Compound  Space group  Method  Result
BiNiTeO6  P-31c, trigonal  r2SCAN meta-GGA  mean spins with what they induce (Ni) 1 μB
K2OsCl4F2  I4/mmm, tetragonal  r2SCAN+rVV10  mean spins with what they induce (Os) 2 μB
Sr2Mn(BO3)2  C2/m  r2SCAN+U  mean spins with what they induce (Mn) 5 μB
TaCrCo  Imma, orthorhombic  r2SCAN meta-GGA  mean spins with what they induce (Cr) 0.81 μB; mean spins with what they induce (Co) 1.24 μB
NiTeO4  Imma  r2SCAN+U  mean spins with what they induce (Ni) 2 μB
CaEu2AsBr3  P4/mmm, tetragonal  r2SCAN+U  mean spins with what they induce (Eu) 6.97 μB
Sr2TaVO6  P21/c  r2SCAN+U  mean spins with what they induce (V) 2 μB
BaMoF5  C2/c, monoclinic  r2SCAN+U  mean spins with what they induce (Mo) 3 μB